First-principles data

the second transition state in the aqueous cleavage of the B-O bond of B(OH)F-OSi(OH)3 (a cluster model of borosilicate glass) by H3PO4 with H3O⁺, 3 further explicit waters, etchant at 1 mol/L, its parts already together, associative path; at this point: B-O breaks and H transfer
functional: B3LYP-D4/C-PCM
B-O distance (bond to the leaving group): 2.204 Å
magnitude of the imaginary frequency: 58 cm-1